Simulation summary

| crystal | space group | functional | result |
|---|---|---|---|
| monoclinic ZnAgKCl4 | P21/m | r²SCAN+rVV10 | effective mass of holes in the b direction 3.6 mₑ; valence-band hole effective mass at an angle of 12° to c 35 mₑ |
| triclinic MnCuCsBr6 | P1 | r²SCAN+U+rVV10 | E_form -0.99 eV atom⁻¹ |